Simulation summary

Within transition-state theory on r2SCAN+rVV10, the reaction Ru(EtCp)2 → C14H17Ru* + H* (by C-H scission, on the surface's metal atoms; Ru(EtCp)2 = bis(ethylcyclopentadienyl)ruthenium) at a full inhibitor layer of (dimethylamino)dimethyl(octyl)silane (bound by SiMe2(nOct)(NMe2) → SiC12H28N* + ½ H2; 1.1 per nm²) on TiN(100) (clean surface) (10 Pa gas pressure, 1.78 nm² cell) (remark: not checked against measurements; with estimated vibrations) is found to have a log10 of the reverse rate constant in s⁻¹ (250 °C) of 11.0 and a log10 of the reaction probability per collision (250 °C) of -14.7.